We ran r2SCAN+rVV10 on an isolated slab with 5 metal-atom layers built from bulk ferroelectric Pca21 Hf₀.₅Zr₀.₅O₂ in the (111) orientation (polar c axis, alternating Hf and Zr planes, 1×2 supercell, 1 OH⁻ adsorbed on the positive surface and 1 H⁺ on the negative surface per 91 Å² cell) (remark: not checked against measurements) and found that its ⟨M–O⟩ bond length of 2-coordinated O at the negative polar (P⁻) termination is 1.99 Å, its ⟨q_Bader⟩ of O bound to 2 cations at the P− face is -1.26 e, its ⟨M–O⟩ bond length of 3-coordinated O at the negative polar (P⁻) termination is 2.15 Å, its ⟨q_Bader⟩ of O bound to 3 cations at the P− face is -1.34 e, its ⟨M–O⟩ bond length of 4-coordinated O at the negative polar (P⁻) termination is 2.19 Å and its ⟨q_Bader⟩ of O bound to 4 cations at the P− face is -1.33 e. When an isolated slab with 5 metal-atom layers built from bulk ferroelectric Pca21 ZrO₂ in the (101) orientation (uncapped clean surfaces, c-axis polar, sides named for the polarization inherited from the bulk on cutting) is calculated with r2SCAN+rVV10 (remark: not checked against measurements; the film left that phase as it relaxed, and what it became depends on the search), the ⟨M–O⟩ bond length of 2-coordinated O at the negative polar (P⁻) termination is 2.02 Å, the ⟨q_Bader⟩ of O bound to 2 cations at the P− face is -1.26 e, the ⟨M–O⟩ bond length of 3-coordinated O at the negative polar (P⁻) termination is 2.12 Å and the ⟨q_Bader⟩ of O bound to 3 cations at the P− face is -1.32 e. When an isolated slab with 8 metal-atom layers built from bulk ferroelectric Pca21 HfO₂ in the (111) orientation (polar axis [001], adsorbed species: OH⁻ (positive face) and H⁺ (negative face), 1 each per 45 Å²) is calculated with r2SCAN+rVV10 (remark: not checked against measurements), the mean d(M–O_2c) at the P⁺ surface is 2.02 Å, the mean Bader charge q_B of μ_2-O at the surface on the positive side of the polarization is -1.28 e, the mean d(M–O_3c) at the P⁺ surface is 2.16 Å, the mean Bader charge q_B of μ_3-O at the surface on the positive side of the polarization is -1.33 e, the mean d(M–O_4c) at the P⁺ surface is 2.18 Å and the mean Bader charge q_B of μ_4-O at the surface on the positive side of the polarization is -1.34 e.